Simulation summary

According to hybrid DFT (HSE06), rhombohedral CdGaBiTe [R3m, no. 160] has a calculated band gap of 0.00 eV. According to DFT (LDA), orthorhombic FeRhIr₄ [Amm2, no. 38] has a net spin moment of 0.38 μB per atom. At the GW (G0W0@PBE) level, hexagonal Bi₂CuAgO₄ [P6̄m2, no. 187] (with the lattice vectors of Y₂CuAgO₄) shows a calculated min. direct gap of 2.075 eV. At the mBEEF level, rhombohedral VPt₂Al₄ [R3̄m, no. 166] (remark: not the ground state) shows an average DOS within approximately ±0.4 eV of the Fermi level of 0.385 states/eV per atom and a largest atomic spin magnetic moment of 2.327 Bohr magnetons. At the DFT-PBEsol level, orthorhombic Ni₃Ag₅ [Cmmm, no. 65] (ferromagnetically ordered) shows a unit cell dimension a of 7.713 Å, a cell parameter along the b axis of 7.797 Å, a c of 3.794 Å, a mass per unit volume of 10.41 g/cm3 and a mean NN distance of 2.666 Å. According to DFT (r2SCAN), orthorhombic Ba₃C [Cmme, no. 67] (with the lattice vectors of Ba₃O) has an average DOS within approximately ±0.2 eV of the Fermi level of 1.073 states/eV per atom. At the DFT (r2SCAN) level, orthorhombic MgCd₄Zn₂Te₇ [Imm2, no. 44] (+1% [100] uniaxial strain) shows a me* of 0.11 m_e. At the hybrid DFT (HSE06) level, 2H-silicon carbide (starting from the wurtzite structure) (remark: doubtful: it includes the strain energy of another functional's geometry) shows a formation energy from the elements of -0.31 eV per atom. In experiments on SiC (phase not stated), the formation enthalpy is -0.338 eV/atom (298 K, marked uncertain). According to DSH, triclinic C₁₆H₄Cl₄N₄ [P1̄, no. 2] has a calculated min. direct gap of 3.181 eV. According to DFT-PBEsol, trigonal RuNi₃Cu₂ [P3m1, no. 156] has a net spin moment of 0.22 μB per atom. At the evGW0@r2SCAN level, Sr3VN3 [Cmcm] shows a calculated band gap of 1.51 eV. According to RPA@r2SCAN, CaK2Se2 [P-3m1] has a formation energy from the elements of -1.54 eV per atom. According to DFT-PBEsol, tetragonal Mn₄VFeSi₂N₂ [I422, no. 97] (remark: doubtful) has a formation energy from the elements of -0.50 eV per atom. According to DFT (r2SCAN), rhombohedral LaNiO₃ [R3̄c, no. 167] (+1.2% [11̄00] uniaxial strain) (remark: doubtful: the differences between the cells may be largely numerical noise or rounding) has an average DOS within approximately ±0.2 eV of the Fermi level of 0.293 states/eV per atom. At the MACE-MPA-0+D3(BJ) (machine-learned potential) level, monoclinic Cd₃S₂Te [Cm, no. 8] (P1 ordering) shows a formation energy from the elements of -0.54 eV per atom. According to PET-OMat-S (machine-learned potential), tetragonal LuCu₂GeP [I4mm, no. 107] has a formation energy from the elements of -0.49 eV per atom. According to BEEF-vdW, monoclinic MoWCoNi₂Si₄ [C2, no. 5] (pressure: 8 GPa) has an average DOS within approximately ±0.4 eV of the Fermi level of 0.520 states/eV per atom. At the r2SCAN+D3(BJ) level, monoclinic AsS₂ [C2/m, no. 12] (+2% [010] uniaxial strain) shows a me* of 0.59 m_e. According to DFT (r2SCAN), orthorhombic LaIrPd [Imma, no. 74] has an atomic volume of 19.3 A^3/atom. According to r2SCAN+rVV10, orthorhombic Cd₃STe₂ [Imm2, no. 44] (-2% biaxial strain parallel to (001)) has an atomic volume of 30.8 A^3/atom. According to DFT (r2SCAN), orthorhombic Ba₅Bi₄ [Cmce, no. 64] (pressure: 1 GPa) has a calculated band gap of 0.22 eV. According to vdW-DF-C09, rhombohedral Sn₂GeS₆ [R3̄, no. 148] has a me* of 0.33 m_e. At the r2SCAN+rVV10 level, Nb2VSe4Te2 [P3m1] shows an atomic volume of 24.2 A^3/atom. At the DFT-PBEsol level, tetragonal Fe₉Co₂Ni [P4/mmm, no. 123] shows an elastic stiffness c44 of 142.6 GPa, a polycrystalline Poisson's ratio ν (Hill average) of 0.295, a longitudinal wave speed cL in a polycrystal of 6.347 km/s, a polycrystalline shear wave velocity of 3.421 km/s and an elastic-constant Debye temperature TD of 510.9 K.